{"formula": "HfZrO4", "sg": "Pc", "case": "C on O's site next to Sc on Hf's site, polar orthorhombic phase, Hf and Zr in alternate (001) planes, charge 0, spin 1/2, on the O site with 2 Hf and 1 Zr at a mean 2.11 Å, about C1 symmetry, nucleus: Zr with 6 O at 2.04 to 2.34 Å and 1 C at 2.36 Å, 2.36 Å from the atom with the most spin", "xc": "hybrid DFT (HSE06)", "remark": "this charge is never the stable one; the isotropic part lacks core polarization", "axial hyperfine parameter b of ⁹¹Zr (defined by A∥ = a + 2b) [MHz]": -8.89}
{"formula": "monoclinic ZrO2", "sg": "P21/c", "case": "Cl on O's site next to N on O's site, charge +3, spin 1/2, on the O site with 3 Zr at a mean 2.09 Å and the O site with 3 Zr at a mean 2.09 Å, about C1 symmetry, nucleus: Zr with 6 O at 2.07 to 2.34 Å and 1 N at 2.26 Å, 2.26 Å from the atom with the most spin", "xc": "hybrid DFT (HSE06)", "remark": "the isotropic part lacks core polarization", "axial hyperfine parameter b of ⁹¹Zr (defined by A∥ = a + 2b) [MHz]": -0.81}
{"formula": "ferroelectric orthorhombic HfO2", "case": "complex formed by a titanium-for-hafnium substitution and a zirconium-for-hafnium substitution, charge +1, spin 1/2, about C1 symmetry, nucleus: Zr with 7 O at 2.01 to 2.51 Å, part of the defect, 4.68 Å from the atom with the most spin", "xc": "PBEsol on HSE06 geometries", "remark": "hardly checked against measurements for such a metal; a lower, rearranged state exists; the electron may be partly the host's own; the isotropic part lacks core polarization", "axial hyperfine parameter b of ⁹¹Zr (defined by A∥ = a + 2b) [MHz]": -1.31}
{"formula": "zircon-type ZrSiO4", "case": "complex formed by a phosphorus-for-silicon substitution and hydrogen in an interstitial position, charge -1, spin 1/2, about C1 symmetry, nucleus: Zr with 8 O at 2.20 to 2.36 Å, with the most spin", "xc": "hybrid DFT (HSE06)", "remark": "hardly checked against measurements for such a metal; this charge is never the stable one; the orbital term is left out, and may be large; the isotropic part lacks core polarization", "axial hyperfine parameter b of ⁹¹Zr (defined by A∥ = a + 2b) [MHz]": 27.1}